formula, space group, functional, result
AgTaN2, I-42d, HSE12s, electron effective mass 0.45 m_e
ZnAg, Fd-3m, DFT-r2SCAN, average DOS within approximately ±0.4 eV of the Fermi level 0.251 states/eV per atom